Simulation summary

1. As2W (Cmc21), (010)-oriented surface, 5.9 Å thick layer: DFT (r2SCAN) mean nearest-neighbor separation 2.536 Å, z_max − z_min of the slab's atomic positions 4.645 Å, minimum atomic pair distance r_min 2.523 Å
2. FeHfMnSi2 (I-4m2), (100)-oriented surface, 5.5 Å thick layer: DFT (PBEsol) mean nearest-neighbor separation 2.361 Å, z_max − z_min of the slab's atomic positions 4.059 Å, minimum atomic pair distance r_min 2.202 Å
3. CuGaPd (I4mm), (100)-oriented surface, 4.6 Å thick layer: DFT (r2SCAN) mean nearest-neighbor separation 2.540 Å, z_max − z_min of the slab's atomic positions 3.247 Å, minimum atomic pair distance r_min 2.512 Å
4. NbO4Y (P2/c), (010)-oriented surface, 5.4 Å thick layer: hybrid DFT (HSE06) mean nearest-neighbor separation 1.893 Å, z_max − z_min of the slab's atomic positions 4.659 Å, minimum atomic pair distance r_min 1.825 Å
5. Al2Ni (Immm), (100)-oriented surface, 7.8 Å thick layer: DFT (PBEsol) mean nearest-neighbor separation 2.486 Å, z_max − z_min of the slab's atomic positions 6.259 Å, minimum atomic pair distance r_min 2.389 Å
6. SiTi (Cmmm), (010)-oriented surface, 10.3 Å thick layer: DFT (r2SCAN) mean nearest-neighbor separation 2.639 Å, z_max − z_min of the slab's atomic positions 8.419 Å, minimum atomic pair distance r_min 2.638 Å
7. AuIn2NiPd (P3m1), (11-20)-oriented surface, 6.6 Å thick layer: DFT (r2SCAN) mean nearest-neighbor separation 2.610 Å, z_max − z_min of the slab's atomic positions 4.877 Å, minimum atomic pair distance r_min 2.513 Å
8. Be3N2, (10-10) film, about 7 Å thick, with Zn for the outermost Be: DFT (PBEsol) mean nearest-neighbor separation 1.686 Å, distance between the outermost atomic planes 7.019 Å, dNN between a substituted site and the rest of the film 1.865 Å
9. CGeSi (I41md), (100)-oriented surface, 10.0 Å thick layer: DFT (r2SCAN) mean nearest-neighbor separation 1.925 Å, z_max − z_min of the slab's atomic positions 8.961 Å, minimum atomic pair distance r_min 1.802 Å
10. Ag4Cu, thin (0001)-oriented layer, ~11 Å thick ({111} of the parent cubic lattice), outermost Ag replaced by Li: DFT (PBEsol) mean nearest-neighbor separation 2.683 Å, distance between the outermost atomic planes 8.526 Å, dNN between a substituted site and the rest of the film 2.684 Å
11. BiCaRh (Pnma), (100)-oriented surface, 14.6 Å thick layer: DFT (r2SCAN) mean nearest-neighbor separation 2.793 Å, z_max − z_min of the slab's atomic positions 14.70 Å, minimum atomic pair distance r_min 2.608 Å
12. GaRu5Ti4 (P4/mmm), (110)-oriented surface, 4.3 Å thick layer: DFT (r2SCAN) mean nearest-neighbor separation 2.495 Å, z_max − z_min of the slab's atomic positions 2.565 Å, minimum atomic pair distance r_min 2.454 Å
13. FeInTi2, thin (110)-oriented layer, ca. 8 Å thick, in the ordered crystal's own setting, outermost In sites occupied by Cd: DFT (PBEsol) mean nearest-neighbor separation 2.530 Å, distance between the outermost atomic planes 6.338 Å, dNN between a substituted site and the rest of the film 2.932 Å
14. InMgPt, thin (100)-oriented layer, approx. thickness 14 Å, Al instead of the outermost In: DFT (PBEsol) mean nearest-neighbor separation 2.668 Å, distance between the outermost atomic planes 12.15 Å, dNN between a substituted site and the rest of the film 2.463 Å
15. Cu2GeS3 (Imm2), (100)-oriented surface, 3.7 Å thick layer: DFT (r2SCAN) mean nearest-neighbor separation 2.178 Å, z_max − z_min of the slab's atomic positions 2.380 Å, minimum atomic pair distance r_min 2.151 Å
16. Ag2Cu2O6Te (C2/m), (010)-oriented surface, 4.4 Å thick layer: DFT (r2SCAN) (remark: not the ground state) mean nearest-neighbor separation 2.011 Å, z_max − z_min of the slab's atomic positions 2.762 Å, minimum atomic pair distance r_min 1.899 Å
17. LaNbO4 (P2/c), (010)-oriented surface, 17.0 Å thick layer: hybrid DFT (HSE06) mean nearest-neighbor separation 1.957 Å, z_max − z_min of the slab's atomic positions 16.20 Å, minimum atomic pair distance r_min 1.808 Å
18. AuCa2Pd, thin (110)-oriented layer, approx. thickness 10 Å, Sc instead of the outermost Ca: DFT (PBEsol) mean nearest-neighbor separation 2.753 Å, distance between the outermost atomic planes 7.263 Å, dNN between a substituted site and the rest of the film 2.593 Å
19. BaBi2Mg (P4/nmm), (100)-oriented surface, 7.0 Å thick layer: DFT (PBEsol) mean nearest-neighbor separation 3.112 Å, z_max − z_min of the slab's atomic positions 5.124 Å, minimum atomic pair distance r_min 2.778 Å
20. CaIn2Ni2 (C2/m), (010)-oriented surface, 9.9 Å thick layer: DFT (r2SCAN) mean nearest-neighbor separation 2.556 Å, z_max − z_min of the slab's atomic positions 8.194 Å, minimum atomic pair distance r_min 2.320 Å
21. As4GeSnZn2 (I-4), (100)-oriented surface, 8.6 Å thick layer: hybrid DFT (HSE06) mean nearest-neighbor separation 2.449 Å, z_max − z_min of the slab's atomic positions 8.829 Å, minimum atomic pair distance r_min 2.341 Å
22. MgNi2Zr (Amm2), (010)-oriented surface, 10.1 Å thick layer: DFT (r2SCAN) mean nearest-neighbor separation 2.499 Å, z_max − z_min of the slab's atomic positions 8.530 Å, minimum atomic pair distance r_min 2.377 Å
23. AgNiO2 (C2/m), (100)-oriented surface, 5.2 Å thick layer: DFT (r2SCAN) mean nearest-neighbor separation 1.901 Å, z_max − z_min of the slab's atomic positions 3.505 Å, minimum atomic pair distance r_min 1.836 Å
24. Mn4NbZr (P-3m1), (10-10)-oriented surface, 12.5 Å thick layer: DFT (r2SCAN) mean nearest-neighbor separation 2.618 Å, z_max − z_min of the slab's atomic positions 12.36 Å, minimum atomic pair distance r_min 2.466 Å